Simulation summary

Within r2SCAN meta-GGA, Pca2₁ Hf0.5Zr0.5O2 with 6.25% Si on the cation sites ((001) film at -2% biaxial strain, one quasi-random Hf15Zr15Si2O64 cell, lowest unconstrained path found for polarization reversal in 32 formula units) (remark: not checked against measurements; the path passes a structure below both polar states) is found to have a polarization switching barrier of 3.2 meV per formula unit.
initially bare rutile TiO2(110), after adsorbing 0.9 HBr per nm² (1.15 nm² cell) was studied in rev-vdW-DF2//r2SCAN+rVV10 (remark: sensitive to the slab's thickness), where its E_vac(modified) − E_vac(unmodified), each relative to the potential deep in the slab equals 0.11 eV.
SiH2Cl2* dissociation to SiH2Cl* + Cl* at the (111) surface of nickel was studied in harmonic transition-state theory on RPBE//rev-vdW-DF2 (remark: it probably has a faster way to split; only an estimate, as no saddle converged; a reactant or product has no intact minimum), where its log10 of the site-normalized backward rate constant in s⁻¹ at unit coverages, 300 °C equals -2.3.
Pca2₁ ZrO2 with 6.25% Si on the cation sites (stress-free, one quasi-random Zr30Si2O64 cell, uniform polarization reversal with oxygen crossing the cation planes, through Pbcm) was studied in HSE06 on r2SCAN+rVV10 geometries, where its computed bandgap energy (at the transition state) equals 5.42 eV.
Within HSE06 hybrid DFT, a vacancy of O in Si2N2O (Cmc21) (charge +1, spin 1/2, about Cs symmetry, nucleus: Si with 1 O at 1.62 Å and 3 N at 1.71 to 1.75 Å, 3.0 Å from the atom with the most spin, mean of 2 alike) (remark: this charge is never the stable one; the isotropic part lacks core polarization) is found to have an isotropic hyperfine constant a(²⁹Si) of -7.92 MHz and an anisotropic HF interaction constant b for ²⁹Si (defined by A∥ = a + 2b) of -0.93 MHz.
the dissociation of gaseous Co(SiH3)(CO)3 into Co(SiH3)(CO)2 and CO was studied in r2SCAN-D4//ωB97X-D3(BJ) (remark: not checked against measurements; the double hybrid and the other functionals disagree; a ground state's spin is unsure), where its bond strength (BDE, 0 K) equals 2.26 eV.
Within RPBE//rev-vdW-DF2, c-C(CH2)CCHCHCH on Al3Sc(111) with mixed Al/Sc termination (remark: the same calculation in rev-vdW-DF2 missed its lab check) is found to have a formation energy relative to CH4(g) and H2(g) of 7.78 eV.
Within LAK on r2SCAN geometries, an O atom (bonded to 2 Ga and 1 Zn; 2.91 Å from the defect) at an O vacancy holding one H (charge +1; as H on metal; the missing O was bonded to 1 In, 1 Ga and 2 Zn; nearest metals Ga at 1.8 Å, Zn at 1.9 Å, In at 2.4 Å, Zn at 2.6 Å and Ga at 3.6 Å) in a-In–Ga–Zn–O with cation ratio In:Ga:Zn = 1:3:2 (remark: such values missed their lab check; a learned potential made the glass) is found to have a nuclear quadrupole coupling constant C_Q of ¹⁷O of 4.44 MHz.
Within r2SCAN+rVV10, one He atom in non-crystalline Zr2Al2O7 (at one cell's lowest site, centred 2.29 Å from the nearest atom of the undisturbed glass, closest contact He to O 2.38 Å, at rest) (remark: a learned potential made the glass) is found to have a rigid-host harmonic ω_max of the guest of 340 cm⁻¹, a 2nd highest harmonic eigenfrequency of the guest with the glass immobilised of 270 cm⁻¹ and a 3rd highest harmonic frequency from the guest-only partial Hessian of 240 cm⁻¹.
The reaction BuCHCH2 → C6H11* + H* (by C-H scission, with the H going to the surface's N; BuCHCH2 = 1-hexene) on bare TiN(100) (1.16 nm² cell) was studied in rev-vdW-DF2//r2SCAN+rVV10 (remark: r2SCAN+rVV10 missed its lab check on barriers; crowded by its periodic images), where its transition-state energy relative to the adsorbed state equals 1.15 eV.
Within r2SCAN meta-GGA, Os on Al's site in alpha-Al2O3 (R-3c) (net spin 1 μB at charge 0 and 0 μB at charge -1) (remark: such energies were too low in their lab check) is found to have a vertical emission energy for radiative capture of an electron by the defect in charge state 0 of 1.86 eV, a vertical defect-to-conduction-band transition energy, initial charge -1 of 4.07 eV, a photon energy of vertical emission on hole capture at charge -1, if radiative of 3.09 eV and a vertical photoionization energy for hole emission from charge state 0 of 5.29 eV.
Within r2SCAN+rVV10, the reaction (O)2Zr(NMe2)2* + H2O → (O)2Zr(NMe2)(OH)* + HNMe2 (co-reactant's ligand exchange; following O-H* + Zr(NMe2)4 → O-Zr(NMe2)3* + HNMe2 and then O-H* + O-Zr(NMe2)3* → (O)2Zr(NMe2)2* + HNMe2; the grafted Zr is bonded to four O of the surface) on hydroxylated monoclinic ZrO2(-111), with 4.5 bridging OH per nm² (1.33 nm² cell) is found to have a Zr-O internuclear distance across the new bond in the optimized product structure of 2.12 Å and a H-O internuclear distance across the new bond in the optimized product structure of 0.96 Å.